DFT results

compound  case  functional  remark  a_iso(¹⁴N) [MHz]  ¹⁴N anisotropic hyperfine constant b (A∥ = a + 2b) [MHz]
aluminum nitride (AlN)  nearest-neighbor Mg_{Al}–B_{Al} pair, charge 0, spin 1/2, about Cs symmetry, nucleus: N with 3 Al at 1.89 to 1.90 Å, with the most spin  r2SCAN on HSE06 geometries  in a test radical the isotropic part was over 25% off the all-electron value  47.7  36.7